We ran PBE+D3 on MgZnSbI (P3m1) and found that its E_f is -0.31 eV atom⁻¹.